According to vdW-DF3-opt2, HgGa2Se2 (R-3m) has a magnetic moment per atom of 0.0 μ_B/atom.
According to r2SCAN, against HSE06's band edges, an interstitial tellurium atom in La3Al5O12 (Ia-3d) has an E_C − E_D of 2.17 eV, a defect acceptor level above the valence band edge of 4.39 eV and an ionisation energy of the defect's deepest level with respect to the closer band edge of 2.17 eV.
According to r2SCAN+rVV10, against HSE06's band edges, substitutional calcium on the indium site in CdInPSe (R3m) has a defect acceptor level above the valence band edge of 0.28 eV and an ionisation energy of the defect's deepest level with respect to the closer band edge of 0.28 eV.
At the HSE level, K2ZnGeO4 (Pca21) shows a ΔH_f of -1.8 eV/atom.